Computed values

CH2OH_ads → CHOH_ads + H_ads on silicon-terminated NbSi2(10-12) by harmonic transition-state theory on optB88-vdW//rev-vdW-DF2 (remark: the same calculation in rev-vdW-DF2 missed its lab check on barriers) -> log10 k_fwd (s⁻¹) at 200 °C 2.2, log10 k_fwd (s⁻¹) at 300 °C 4.2, log10 k_fwd (s⁻¹) at 400 °C 5.6
reaction Ru(hfac)(CO)2* → Ru(hfac)(CO)* + CO* on Ru(0001), hfac: hexafluoroacetylacetonate by harmonic transition-state theory on rev-vdW-DF2 (remark: this method missed its lab check on barriers) -> log10 k_fwd (s⁻¹) at 200 °C 7.9, log10 k_fwd (s⁻¹) at 300 °C 8.8, log10 k_fwd (s⁻¹) at 400 °C 9.5, log₁₀(k_−1/s⁻¹), reverse step, per site with θ = 1 for each reacting adsorbate, T = 300 °C 8.2
surface reaction AlI(ads) + H(ads) → Al(ads) + HI(ads) on Al-terminated Al3Ta(110) by harmonic transition-state theory on RPBE//rev-vdW-DF2 (remark: the surface itself rearranges; probably too high; only an estimate, as no saddle converged) -> log10 of the forward rate constant in s⁻¹ at 200 °C, per site at unit coverages 4.1, log10 of the forward rate constant in s⁻¹ at 300 °C, per site at unit coverages 6.0, log10 of the forward rate constant in s⁻¹ at 400 °C, per site at unit coverages 7.3
elementary step SiClN(CH3)2* → N(CH3)2* + SiCl* over silicon-terminated ZrSi2(021) indexed with c < a < b by harmonic transition-state theory on optB88-vdW//rev-vdW-DF2 (remark: the same calculation in rev-vdW-DF2 missed its lab check on barriers) -> log10 k_fwd (s⁻¹) at 200 °C 9.3, log10 k_fwd (s⁻¹) at 300 °C 10.0, log10 k_fwd (s⁻¹) at 400 °C 10.5, log₁₀(k_−1/s⁻¹), reverse step, per site with θ = 1 for each reacting adsorbate, T = 300 °C 3.4
Mo(NH2)Cl3* dissociation to Mo(NH)Cl3* and H* on the Mo/N termination of β-Mo2N(001) by harmonic transition-state theory on r²SCAN+rVV10//rev-vdW-DF2 (remark: the same calculation in rev-vdW-DF2 missed its lab check on barriers; may include the slab's own magnetism) -> log10 k_fwd (s⁻¹) at 200 °C -1.9, log10 k_fwd (s⁻¹) at 300 °C 0.8, log10 k_fwd (s⁻¹) at 400 °C 2.6
SiH2F* → SiHF* + H* on Mo(110) by harmonic transition-state theory on RPBE//rev-vdW-DF2 -> log10 k_fwd (s⁻¹) at 200 °C 11.3, log10 k_fwd (s⁻¹) at 300 °C 11.6, log10 k_fwd (s⁻¹) at 400 °C 11.7, log₁₀(k_−1/s⁻¹), reverse step, per site with θ = 1 for each reacting adsorbate, T = 300 °C 8.5
CH3N(C)CH3* → CH3N(C)CH2* + H* on Cu(111) by harmonic transition-state theory on rev-vdW-DF2 (remark: this method missed its lab check on barriers) -> log10 k_fwd (s⁻¹) at 200 °C -3.7, log10 k_fwd (s⁻¹) at 300 °C -1.0, log10 k_fwd (s⁻¹) at 400 °C 0.9, log₁₀(k_−1/s⁻¹), reverse step, per site with θ = 1 for each reacting adsorbate, T = 300 °C 8.4
surface reaction CH3* → CH2* + H* on the Ni-terminated δ-Ni2Si(100) surface (axes b < a < c) by harmonic transition-state theory on optB88-vdW//rev-vdW-DF2 (remark: the same calculation in rev-vdW-DF2 missed its lab check on barriers; the saddle has no imaginary mode on a rigid slab) -> log10 k_fwd (s⁻¹) at 200 °C 6.4, log10 k_fwd (s⁻¹) at 300 °C 7.6, log10 k_fwd (s⁻¹) at 400 °C 8.5, log₁₀(k_−1/s⁻¹), reverse step, per site with θ = 1 for each reacting adsorbate, T = 300 °C 10.9
H* + MoF2* → HF* + MoF* on Si-terminated Mo3Si(110) by harmonic transition-state theory on rev-vdW-DF2 (remark: this method missed its lab check on barriers; the saddle is only one stage's, and another may be higher; DFT didn't follow the whole path) -> log10 of the forward rate constant in s⁻¹ at 200 °C, per site at unit coverages 0.3, log10 of the forward rate constant in s⁻¹ at 300 °C, per site at unit coverages 2.6, log10 of the forward rate constant in s⁻¹ at 400 °C, per site at unit coverages 4.2, log₁₀(k_−1/s⁻¹), reverse step, per site with θ = 1 for each reacting adsorbate, T = 300 °C 6.3
the reaction Ru(C6H6)(chd)* → Ru(C6H6)* + chd* on Ru/Si-terminated CsCl-type RuSi(110), chd: 1,3-cyclohexadiene by harmonic transition-state theory on rev-vdW-DF2 (remark: this method missed its lab check on barriers; only an estimate, as no saddle converged) -> log10 k_fwd (s⁻¹) at 200 °C -18.1, log10 k_fwd (s⁻¹) at 300 °C -12.5, log10 k_fwd (s⁻¹) at 400 °C -8.6, log₁₀(k_−1/s⁻¹), reverse step, per site with θ = 1 for each reacting adsorbate, T = 300 °C -30.0, log10 of the reaction probability per gas-surface collision at 300 °C -23.1
the reaction CH3OH* → CH3* + OH* on Rh(111) precovered with 6.0 CO per nm², 1.01 nm² cell by harmonic transition-state theory on RPBE//rev-vdW-DF2 -> log10 k_fwd (s⁻¹) at 200 °C -5.4, log10 k_fwd (s⁻¹) at 300 °C -2.3, log10 k_fwd (s⁻¹) at 400 °C -0.1, log₁₀(k_−1/s⁻¹), reverse step, per site with θ = 1 for each reacting adsorbate, T = 300 °C 0.4, log10 of the probability of reaction per impinging gas molecule at 300 °C, provided the layer does not block it -17.7
CH3C(CH)OH_ads → CH3C(CH)O_ads + H_ads on silicon-terminated NiSi2(111) by harmonic transition-state theory on rev-vdW-DF2 (remark: this method missed its lab check on barriers) -> log10 k_fwd (s⁻¹) at 200 °C 6.0, log10 k_fwd (s⁻¹) at 300 °C 7.1, log10 k_fwd (s⁻¹) at 400 °C 7.9, log₁₀(k_−1/s⁻¹), reverse step, per site with θ = 1 for each reacting adsorbate, T = 300 °C 1.0
reaction CNH* → NH* + C* on Si-terminated hexagonal MoSi2(10-11) by harmonic transition-state theory on r²SCAN+rVV10//rev-vdW-DF2 (remark: the same calculation in rev-vdW-DF2 missed its lab check on barriers) -> log10 k_fwd (s⁻¹) at 200 °C -2.4, log10 k_fwd (s⁻¹) at 300 °C 0.4, log10 k_fwd (s⁻¹) at 400 °C 2.3, log₁₀(k_−1/s⁻¹), reverse step, per site with θ = 1 for each reacting adsorbate, T = 300 °C -5.5
*CH3CH(CH3)NH → *CH3CH(CH3)N + *H on the Al/Ni-terminated NiAl(110) facet by harmonic transition-state theory on r²SCAN+rVV10//rev-vdW-DF2 (remark: the same calculation in rev-vdW-DF2 missed its lab check on barriers) -> log10 k_fwd (s⁻¹) at 200 °C 5.8, log10 k_fwd (s⁻¹) at 300 °C 7.1, log10 k_fwd (s⁻¹) at 400 °C 8.0, log₁₀(k_−1/s⁻¹), reverse step, per site with θ = 1 for each reacting adsorbate, T = 300 °C 3.2
reaction Al(iPr-amd)(C2H5)* → Al(iPr-amd)* + C2H5* on Al/Co-terminated CoAl(110), iPr-amd: N,N'-diisopropylacetamidinate by harmonic transition-state theory on optB88-vdW//rev-vdW-DF2 (remark: the same calculation in rev-vdW-DF2 missed its lab check on barriers) -> log10 k_fwd (s⁻¹) at 200 °C 11.2, log10 k_fwd (s⁻¹) at 300 °C 11.6, log10 k_fwd (s⁻¹) at 400 °C 11.9, log₁₀(k_−1/s⁻¹), reverse step, per site with θ = 1 for each reacting adsorbate, T = 300 °C 7.8
CH3NCH2* decomposition to CH3NCH* + H* on the Si termination of C49-TiSi2(021) in the a < c < b cell setting by harmonic transition-state theory on optB88-vdW//rev-vdW-DF2 (remark: the same calculation in rev-vdW-DF2 missed its lab check on barriers) -> log10 k_fwd (s⁻¹) at 200 °C 7.6, log10 k_fwd (s⁻¹) at 300 °C 8.5, log10 k_fwd (s⁻¹) at 400 °C 9.2, log₁₀(k_−1/s⁻¹), reverse step, per site with θ = 1 for each reacting adsorbate, T = 300 °C 5.8, log10 of the reaction probability per gas-surface collision at 300 °C 0.0
the reaction CHNC* → CH* + CN* on Co/Si-terminated CoSi(100) by harmonic transition-state theory on r²SCAN+rVV10//rev-vdW-DF2 (remark: the same calculation in rev-vdW-DF2 missed its lab check on barriers; the slab's lower magnetic state isn't used) -> log10 k_fwd (s⁻¹) at 200 °C 3.3, log10 k_fwd (s⁻¹) at 300 °C 5.1, log10 k_fwd (s⁻¹) at 400 °C 6.4, log₁₀(k_−1/s⁻¹), reverse step, per site with θ = 1 for each reacting adsorbate, T = 300 °C 1.7
surface reaction CH3OH* → CH2OH* + H* on the Al-terminated γ-TiAl(110) surface by harmonic transition-state theory on rev-vdW-DF2 (remark: this method missed its lab check on barriers) -> log10 k_fwd (s⁻¹) at 200 °C -3.5, log10 k_fwd (s⁻¹) at 300 °C -0.9, log10 k_fwd (s⁻¹) at 400 °C 1.0, log₁₀(k_−1/s⁻¹), reverse step, per site with θ = 1 for each reacting adsorbate, T = 300 °C -0.5, log10 of the reaction probability per gas-surface collision at 300 °C -11.0
*CH3CH(CH3)NCHCHNC(CH3)CH3 → *CH3CH(CH3)NCHCHNC(CH2)CH3 + *H on the Ni/Si-terminated NiSi(111) facet by harmonic transition-state theory on RPBE//rev-vdW-DF2 (remark: the surface itself rearranges) -> log10 k_fwd (s⁻¹) at 200 °C 6.0, log10 k_fwd (s⁻¹) at 300 °C 7.2, log10 k_fwd (s⁻¹) at 400 °C 8.1
CCF2* → CCF* + F* on Ir(111) by harmonic transition-state theory on optB88-vdW//rev-vdW-DF2 (remark: the same calculation in rev-vdW-DF2 missed its lab check on barriers) -> log10 k_fwd (s⁻¹) at 200 °C 4.1, log10 k_fwd (s⁻¹) at 300 °C 5.6, log10 k_fwd (s⁻¹) at 400 °C 6.7, log₁₀(k_−1/s⁻¹), reverse step, per site with θ = 1 for each reacting adsorbate, T = 300 °C 10.5
CHC_ads → C2_ads + H_ads on aluminum-terminated RuAl(100) by harmonic transition-state theory on RPBE//rev-vdW-DF2 -> log10 k_fwd (s⁻¹) at 200 °C 5.3, log10 k_fwd (s⁻¹) at 300 °C 6.6, log10 k_fwd (s⁻¹) at 400 °C 7.5, log₁₀(k_−1/s⁻¹), reverse step, per site with θ = 1 for each reacting adsorbate, T = 300 °C 8.4
*Ti(CH3)Cl3 → *Ti(CH2)Cl3 + *H on the N/Ti-terminated TiN(100) facet by harmonic transition-state theory on optB88-vdW//rev-vdW-DF2 (remark: the same calculation in rev-vdW-DF2 missed its lab check on barriers) -> log10 k_fwd (s⁻¹) at 200 °C -1.6, log10 k_fwd (s⁻¹) at 300 °C 0.9, log10 k_fwd (s⁻¹) at 400 °C 2.6, log₁₀(k_−1/s⁻¹), reverse step, per site with θ = 1 for each reacting adsorbate, T = 300 °C 8.0, log10 of the reaction probability per gas-surface collision at 300 °C 0.0
SiBrI(a) → SiI(a) + Br(a) on the Si-terminated (112) face of the tetragonal polymorph of WSi2 by harmonic transition-state theory on r²SCAN+rVV10//rev-vdW-DF2 (remark: the same calculation in rev-vdW-DF2 missed its lab check on barriers) -> log10 k_fwd (s⁻¹) at 200 °C 9.4, log10 k_fwd (s⁻¹) at 300 °C 9.9, log10 k_fwd (s⁻¹) at 400 °C 10.3, log₁₀(k_−1/s⁻¹), reverse step, per site with θ = 1 for each reacting adsorbate, T = 300 °C 6.5
*CH2NH → *CHNH + *H on the Hf/N-terminated HfN(100) facet by harmonic transition-state theory on r²SCAN+rVV10//rev-vdW-DF2 (remark: the same calculation in rev-vdW-DF2 missed its lab check on barriers; the program warned about an electronic state) -> log10 k_fwd (s⁻¹) at 200 °C 5.8, log10 k_fwd (s⁻¹) at 300 °C 7.0, log10 k_fwd (s⁻¹) at 400 °C 7.9, log₁₀(k_−1/s⁻¹), reverse step, per site with θ = 1 for each reacting adsorbate, T = 300 °C 7.5, log10 of the reaction probability per gas-surface collision at 300 °C 0.0
CH2CHCCH* → CH2CHCC* + H* step on the Si-terminated PtSi(011) slab (axes b < a < c) by harmonic transition-state theory on rev-vdW-DF2 (remark: this method missed its lab check on barriers) -> log10 k_fwd (s⁻¹) at 200 °C -6.6, log10 k_fwd (s⁻¹) at 300 °C -3.1, log10 k_fwd (s⁻¹) at 400 °C -0.7, log10 of the reaction probability per gas-surface collision at 300 °C 0.0
*Rh(C2H5)F → *Rh(C2H5) + *F on the Al/Rh-terminated RhAl(110) facet by harmonic transition-state theory on rev-vdW-DF2 (remark: this method missed its lab check on barriers) -> log10 k_fwd (s⁻¹) at 200 °C 11.1, log10 k_fwd (s⁻¹) at 300 °C 11.3, log10 k_fwd (s⁻¹) at 400 °C 11.5, log₁₀(k_−1/s⁻¹), reverse step, per site with θ = 1 for each reacting adsorbate, T = 300 °C 7.7
SiCH3* → CH3* + Si* on Ni(111) by harmonic transition-state theory on optB88-vdW//rev-vdW-DF2 (remark: the same calculation in rev-vdW-DF2 missed its lab check on barriers) -> log10 k_fwd (s⁻¹) at 200 °C -1.5, log10 k_fwd (s⁻¹) at 300 °C 1.0, log10 k_fwd (s⁻¹) at 400 °C 2.8, log₁₀(k_−1/s⁻¹), reverse step, per site with θ = 1 for each reacting adsorbate, T = 300 °C 7.3